Simulation summary

monoclinic BiO₆Rb₃Zr [C2]
functional: r2SCAN+rVV10
density: 5.37 g/cm³
energy above competing phases: 98 meV/atom
cohesive energy: 4.56 eV/atom

tetragonal KS₃TeZr₂ [I4/mmm]
functional: r2SCAN+rVV10
density: 4.04 g/cm³
energy above competing phases: 80 meV/atom
cohesive energy: 5.11 eV/atom
states at Fermi level: 0.47 per eV per atom